DFT results

When the second transition state in the aqueous cleavage of the Si-Cl bond of Si(OH)3-Cl by water (3 further explicit waters, in pure water, associative path; at this point: Si-Cl breaks) is calculated with B3LYP-D4/C-PCM, the Si–Cl distance to the leaving group is 2.668 Å and the magnitude of the imaginary frequency ν‡ is 96 cm⁻¹.
When interstitial B at the coincidence interface of Al3Sc(111) with two sheets of graphene (one solute atom per 0.87 nm², matched at 3:16 surface cells, rotated by 30°, graphene strained by 1.8% and 1.8%) is calculated with RPBE+D4 (remark: not checked against measurements; an idealized interface, with no sites tried inside the graphene), the E_seg at the most stable site, relative to a bulk Al₃Sc interstitial site (negative = bound) is -0.76 eV.
We ran r²SCAN on HSE06 geometries on a lanthanum atom occupying an aluminum lattice site in α-alumina in R-3c, #167 (charge +1, spin 1/2, about C1 symmetry, nucleus: Al with 6 O at 1.84 to 1.98 Å, 1.88 Å from the atom with the most spin) (remark: the isotropic part lacks core polarization) and found that its isotropic ²⁷Al HFCC is -9.86 MHz and its ²⁷Al anisotropic hyperfine constant b (A∥ = a + 2b) is 0.61 MHz.
We ran harmonic transition-state theory on RPBE//rev-vdW-DF2 on CH₃C(CH)CHC(CH₂)CH₂* dissociation to CH₃C(C)CHC(CH₂)CH₂* + H* at the (10-15) surface of ruthenium and found that its log10 of the rate constant of the forward reaction in s⁻¹ at 200 °C is 9.1, its log10 of the rate constant of the forward reaction in s⁻¹ at 300 °C is 9.9, its log10 of the rate constant of the forward reaction in s⁻¹ at 400 °C is 10.4 and its log10 of the reverse rate constant in s⁻¹ at 300 °C, per site at unit coverages is 4.5.
We ran r²SCAN+rVV10 on Sr:ZrO₂ in the antipolar Pbca phase, 3.12 cation% Sr, with compensating V_O on 1.56% of O sites (on a (001) polar-phase template at -3% epitaxial strain, in its own energetically favored orientation, one Zr₃₁SrO₆₃ quasirandom configuration) (remark: not checked against measurements) and found that its shortest axis of the pseudocubic unit cell is 4.914 Å, its bpc (apc ≤ bpc ≤ cpc) is 5.123 Å and its longest pseudocubic axis is 5.321 Å.
When the reaction Si-N + H2 → Si-H + H-N of one molecule with one Si-N bond in glassy Si₃N₄ (at a typical 1.74 Å bond making Si–N–Si angles of 93° and 145°, target Si bonded to 4 N, leaving N to 3 Si) is calculated with r²SCAN on r²SCAN+rVV10 geometries (remark: the same calculation in r2SCAN+rVV10 missed its lab check on reaction energies; a learned potential made the glass; the attacked bond doesn't fully break), the net reaction energy E_rxn (reference: molecule in vacuum and empty glass matrix, negative values favorable) is 1.24 eV.
We ran LAK + Boltzmann transport with a constant relaxation time on Ti₂InN in P6₃/mmc, #194 (r2SCAN lattice parameters and atomic positions) (remark: the same calculation in r2SCAN missed its lab check on Hall coefficients for a constant mean free path) and found that its low-field ordinary Hall constant at 295 K for a field applied along the a direction (positive if hole-like) is -6.73 ×10⁻¹⁰ m³/C, its 295 K low-field ordinary Hall coefficient (B along c, electrons negative, holes positive) is -6.19 ×10⁻¹⁰ m³/C and its 295 K ordinary Hall coeff. (low field, avg. over directions, − for electrons, + for holes) is -6.55 ×10⁻¹⁰ m³/C.
When LaNiSi in I4₁md, #109 (r2SCAN lattice parameters and atomic positions) is calculated with HSE06 hybrid DFT, the ρ₀λ product along a (constant mean free path approximation) is 17.3 ×10⁻¹⁶ Ω m², the (ρ₀λ)_c, constant mean free path is 31.0 ×10⁻¹⁶ Ω m² and the ρ·λ (constant-MFP model, with ρ taken as 3/Tr σ) is 20.3 ×10⁻¹⁶ Ω m².
We ran LAK on r²SCAN geometries on an O atom (bonded to 3 In; to 4 In without the defect; 2.49 Å from the defect) at interstitial H (charge -1; as a hydroxyl; nearest metals Zn at 2.4 Å, Zn at 2.6 Å, In at 2.7 Å, In at 2.7 Å and Zn at 2.8 Å) in amorphous In-Ga-Zn oxide (In:Ga:Zn = 2:1:3) (remark: such values missed their lab check; a learned potential made the glass; it may ionize in a larger cell; metals trap two of the electrons, and in HSE06 such forms are almost never as stable as charge +1; includes a lasting rearrangement of the glass) and found that its ¹⁷O quadrupolar coupling constant C_Q is 4.06 MHz.
When O on N's site in Si2N2O in Cmc21 (charge +1, atom: O with 3 Si at 1.77 to 1.80 Å, part of the defect) is calculated with r2SCAN meta-GGA, the O Bader charge q (ground state) is -1.67 e and the change in O Bader charge relative to the perfect crystal is -0.03 e.
We ran r²SCAN+rVV10 on CoCp(CO)2 adsorbed on chlorinated monoclinic HfO2(-111), with 2.3 terminal Cl and 6.9 bridging Cl per nm² (non-dissociative adsorption, θ = 0.76 nm⁻²) and found that its surface deformation energy is 0.01 eV, its deformation energy of the adsorbate is 0.01 eV, its adsorbate-surface interaction energy E_int at the adsorbed geometry is -0.59 eV and its adsorption energy contribution from nonlocal vdW correlation is -0.39 eV.
We ran r²SCAN+rVV10 on the reaction Zr* + 4 F* + CH3OH(g) → Zr vacancy + ZrF3(OCH3)(g) + HF(g) at a top Zr atom (originally bonded to 6 F) on β-ZrF₄ (-111) facet (lateral cell area of 1.80 nm²) (remark: this method missed its lab check on which materials etch) and found that its ΔE_overall per atom removed is 3.12 eV.
We ran r²SCAN+rVV10//rev-vdW-DF2 on SiHOC(CH₃)(CHC(CH₃)(O))* → acac* + SiH* on Co/Si-terminated CoSi(100) (acac: acetylacetonate) (remark: the same calculation in rev-vdW-DF2 missed its lab check; the barrier may be too low, as DFT didn't follow the whole path; the slab's lower magnetic state isn't used) and found that its transition-state energy relative to the adsorbed reactant is 1.14 eV.
We ran HSE06 on r²SCAN+rVV10 geometries on the P21/c monoclinic phase of Hf₀.₅Zr₀.₅O₂ with Ca dopants at 3.12% of cation sites and charge-neutralizing O vacancies at 1.56% of sites (zero stress, one Zr₁₆Hf₁₅CaO₆₃ special quasirandom structure (SQS)) (remark: not checked against measurements) and found that its highest occupied level relative to that of the polar Pca2_1 phase, aligned at the anions is 0.02 eV and its anion-aligned conduction band edge, with the polar Pca21 phase's conduction band edge as zero is 0.23 eV.
When an O atom (bonded to 2 Ga and 3 Zn; to 2 Ga and 2 Zn without the defect; 3.16 Å from the defect) at an O vacancy holding one H (charge -1; as H on metal; the missing O was bonded to 1 In and 3 Zn; nearest metals In at 1.4 Å, Zn at 2.2 Å, Zn at 2.4 Å, Zn at 3.0 Å and In at 3.2 Å) in non-crystalline InGaZnO₄ is calculated with r2SCAN meta-GGA (remark: such values missed their lab check; a learned potential made the glass; metals trap two of the electrons, and in HSE06 such forms are almost never as stable as charge +1; includes a lasting rearrangement of the glass), the ¹⁷O quadrupolar coupling constant C_Q is -2.09 MHz and the EFG asymmetry parameter η is 0.47.
When interstitial N at the metastable form of the coincidence interface of RuAl(110) with O-terminated α-quartz SiO2(0001) (1 solute per 1.26 nm², 10:6 surface unit cell match, twist angle 0°, SiO₂ strain 1.1% and -1%) is calculated with r2SCAN meta-GGA (remark: not checked against measurements; an idealized interface, with no sites tried inside the SiO2; the partner has distorted; the clean interface may be only metastable; may not be fully relaxed; the host has moments that may be an artifact; the interface was relaxed in a higher electronic state; the conductor would break within itself first; the fracture surfaces are metastable; the bare oxygen-rich face may have a lower form), the fracture-surface segregation energy of an interstitial solute relative to bulk RuAl, solute on the RuAl side (negative if bound) is -1.46 eV.
We ran PBE0-D3(BJ)//ωB97X-D3(BJ) on the gas-phase dissociative ionization e⁻ + GeHMe2 → GeHMe + CH3⁺ + 2 e⁻ (remark: not checked against measurements) and found that its 0 K thermochemical threshold energy is 12.18 eV.
When BH₂ adsorbed on the Mo (110) facet is calculated with RPBE//rev-vdW-DF2 (remark: the same calculation in rev-vdW-DF2 missed its lab check), the formation energy relative to BH₃(g) and H₂(g) is -2.05 eV.
When electron-impact polar dissociation of Li(OAc) gas to OAc⁻ + Li⁺ is calculated with B2GP-PLYP-D3(BJ)//ωB97X-D3(BJ) (remark: not checked against measurements), the 0 K thermochemical threshold energy is 7.43 eV.
When a 4-atom Ti cluster on CH₃-terminated Si(111), with one CH₃ per top-layer Si atom (unreacted with the surface) is calculated with rev-vdW-DF2 (remark: the same calculation in r2SCAN+rVV10 missed its lab check; a much lower form may have been missed; rests on an intact structure that is metastable against reacting with the surface; the flat form may be barely stable, or a saddle), the energy of the heaped or upright form less the flat-lying form is -2.56 eV.
When the gas-phase dissociative electron attachment e⁻ + CHClBr → CHBr + Cl⁻ is calculated with CCSD(T)//ωB97X-D3(BJ) (remark: not checked against measurements; a ground state's spin is unsure; spin-contaminated), the 0 K thermochemical threshold energy is 0.06 eV.
We ran HSE06 hybrid DFT on a Ge dangling bond back-bonded to three Ge atoms near the Al₂O₃/Ge(001) interface (0.6 Å into the Ge from interface 2, the lower (001) face of Ge against Al2O3, total charge 0, reaction: Ge• + H2 → Ge-H + H) (remark: one path at one site in one model; the released atom ends up bonded, not free; an end point may not be fully relaxed; not checked against measurements) and found that its initial-state energy on the reaction path, measured from the bare neutral dangling bond and isolated H₂ is 0.23 eV, its energy at the top of the minimum-energy path relative to the unreacted neutral dangling bond and isolated H₂ is 1.65 eV and its ΔE of reaction, isolated reactants to isolated products is 1.55 eV.
When cyclo[C(O)CH₂CH₂CHCHCH₂CH₂CH]* → cyclo[C(O)CH₂CHCHCHCH₂CH₂CH]* + H* on Cu(111) is calculated with RPBE//rev-vdW-DF2 (remark: not checked against measurements), the ΔE_rxn (species adsorbed separately) is 0.80 eV.
We ran PBEsol on r²SCAN+rVV10 geometries on Si(Hf) substitutional point defect at the 180° domain wall with (100) wall plane in FE orthorhombic Pca2_1 Hf₀.₅Zr₀.₅O₂ (tetragonal pattern unchanged across the wall, polar layers unshifted, cations ordered in alternating planes ⊥ c, charge q = 0, defect position (0, 0, 0) in nonpolar parent-cell coordinates, wall area 51 Å²/defect, non-crossing wall motion (each O stays in its own cation tetrahedron)) (remark: not checked against measurements; depends on the cell's width) and found that its activation energy for motion of an equal area of pristine domain wall is 0.294 eV.
When the oxidation by aqueous H₂O₂ of the Si–Si bond in silicon modeled as a Si(SiH₃)₃–SiH₃ cluster (explicit solvation by 3 extra waters, 1 molar etchant, oxidation in more than one elementary step) is calculated with LC-ωPBE-D3(BJ)/SMD//B3LYP-D4 (remark: this method missed its lab check), the G(reactant complex) − G(separated reactants) at 25 °C is 29.9 kJ/mol, the relative Gibbs energy of the intermediate (bond unbroken, 25 °C, separated reactants = 0) is 105.8 kJ/mol, the Gibbs free energy of TS2 (Si–O formation, Si–Si and O–O cleavage, H transfer) relative to the separated reactants at 25 °C is 148.1 kJ/mol and the G_rel of the product complex (25 °C, reference: infinitely separated reactants) is -427.6 kJ/mol.
We ran ωB97M-V//ωB97X-D3(BJ) on O⁻ production by DEA to gas-phase RuO(OH) with Ru(OH) as the neutral fragment (remark: not checked against measurements; unsure, as CCSD(T) disagrees; a ground state's spin is unsure) and found that its 0 K thermochemical threshold energy is 3.61 eV.
When amorphous indium-tin oxide with a cation ratio of In:Sn = 1:1 is calculated with r2SCAN meta-GGA (remark: a learned potential made the glass; not checked against measurements), the proportion of Sn atoms with CN = 5 is 22 %, the proportion of Sn atoms with CN = 6 is 76 % and the proportion of Sn atoms with CN = 7 is 2 %.
We ran rev-vdW-DF2 on Ta((CH3)3CN)(N(CH3)2)(NH2) adsorbed on N-terminated ε-TaN(10-11) (remark: this method missed its lab check) and found that its formation energy relative to Ta(s), CH₄(g), NH₃(g) and H₂(g) is -0.11 eV.
We ran PBE0-D3(BJ)/SMD//B3LYP-D4 with no outer waters on the aqueous conversion of [Pb(HO2)(H2O2)(OH)] (distorted trigonal pyramidal, singlet, ligand bound by 1 O and 1 OH, protonated at O ×2 and coordinated O) to [Pb(HO2)2(H2O)2] (seesaw, singlet, ligand bound by 2 O, protonated at O ×2) (balanced by liquid water; ligand, in any protonation state: peroxide) (remark: not checked against measurements) and found that its standard Gibbs energy change (ΔG°, 25 °C) is 11.3 kJ/mol.
We ran DFT-LDA on the 8-formula-unit anatase TiO₂ cell containing 1 Y_Ti and 1 Cl_O (relaxed to zero stress, lowest-energy configuration sampled, SG P1, axes as in ideal anatase, a ≤ b) (remark: not checked against measurements; functionals give different space groups; includes local shifts around the defects) and found that its average polar displacement of Ti along a is 0.059 Å, its mean Ti polar displacement ⟨ub⟩ is 0.021 Å and its c component of the average Ti polar displacement is 0.018 Å.
When the fluorine-vacancy pair (F(N)–V(Ga)) in alpha-gallium nitride (net magnetization 1 μB (q = +2), 2 μB (q = +1)) is calculated with HSE06 hybrid DFT (remark: the spin is unsure; may be a broken-symmetry spin state; such barriers missed their lab check, and real ones can be far lower), the classical barrier to hole trapping by the defect in charge state +1, from configuration-coordinate curves is 0.01 eV and the Marcus-theory energy barrier to hole capture, initial charge +1 is 0.00 eV.
When an α-In2Se3-type monolayer of Ga2Se3 in its polar form (the polar form is taken with its fourfold metal below and sixfold above, in an applied vertical field D/ε0, positive upward, atoms held fixed) is calculated with DFT (PBEsol) (remark: not checked against measurements), the calculated Eg at 2 V/nm is 0.957 eV.